DFT results

Within GGA-PBE, Sc7InN8 (C2/m) is found to have an average volume per atom of 11.7 Å³/atom.